| compound | symmetry | functional | birefringence | refractive index | experimental value |
|---|---|---|---|---|---|
| Sc2HfO5 | Cmc21 | r2SCAN, of the electrons alone, at long wavelengths | 0.050 | 1.970 | - |
| perovskite GaGdO3 | - | HSE06, of the electrons alone, at long wavelengths | 0.028 | 2.042 | - |
| CaFe2O4-type Al2MgO4 | - | HSE06, of the electrons alone, at long wavelengths | 0.011 | 1.751 | Al2MgO4 (spinel, Fd-3m): refractive index = 1.72 (visible light) |
| monoclinic thallium tungsten oxide (Tl2WO4) | C2, no. 5 | r2SCAN, of the electrons alone, at long wavelengths | 0.049 | 2.013 | Tl2WO4 (phase not stated): refractive index = 2.08 (at 589 nm) |
| rhombohedral scandium aluminum oxide (ScAlO3) | R3c, no. 161 | r2SCAN, of the electrons alone, at long wavelengths | 0.058 | 1.976 | - |
| rhombohedral magnesium scandium tantalum oxide (Mg2ScTaO6) | R3, no. 146 | r2SCAN, of the electrons alone, at long wavelengths | 0.029 | 2.002 | - |
| NdSc(BO3)2 | R-3 | r2SCAN, of the electrons alone, at long wavelengths | 0.088 | 1.852 | - |
| pyrochlore Sn2Lu2O7 | - | r2SCAN, of the electrons alone, at long wavelengths | 0.000 | 2.015 | - |
| orthorhombic Sc2GeO5 | Cmcm, no. 63 | r2SCAN, of the electrons alone, at long wavelengths | 0.021 | 1.971 | - |
| GaNbO4 | C2/m | HSE06, of the electrons alone, at long wavelengths | 0.095 | 1.988 | - |
| Gd2MgZrO6 | Ibca | HSE06, of the electrons alone, at long wavelengths | 0.048 | 1.931 | - |
| monoclinic cerium thorium oxide (CeTh7O16) | C2/m, no. 12 | r2SCAN, of the electrons alone, at long wavelengths | 0.012 | 2.196 | - |
| orthorhombic lanthanum tungsten oxide (La2WO6) | P212121, no. 19 | r2SCAN, of the electrons alone, at long wavelengths | 0.066 | 2.071 | - |
| monoclinic Y2O3 | C2/m, no. 12 | r2SCAN, of the electrons alone, at long wavelengths | 0.040 | 2.009 | refractive index = 1.97 (B, at 589 nm) |
| Hf2ZrO6 | P42/nmc | HSE06, of the electrons alone, at long wavelengths | 0.093 | 2.134 | - |